{"formula": "MgIn₇La₄Pt₂Li₂", "sg": "P1", "xc": "PBEsol", "mean atomic volume [Å³/atom]": 23}